Computed values

Within hybrid DFT (HSE06), Li2VI3F [Immm] is found to have a lowest ω_opt(Γ) (< 0 if imaginary) of -177.0 cm⁻¹.
Within DFT-PBEsol, SrCaNI [P-3m1] is found to have a lowest ω_opt(Γ) (< 0 if imaginary) of 49.01 cm⁻¹, a direction-averaged optical dielectric constant of 5.809, a directionally averaged long-wavelength refractive index of 2.410 and an optical anisotropy Δn (ne − no) of 0.012.